{"compound": "Sr3Pt4Ge4", "space_group": "Immm", "method": "r²SCAN", "real part ε_1 of the complex permittivity for 633 nm light": -6.7, "imaginary dielectric function ε_2(633 nm)": 10}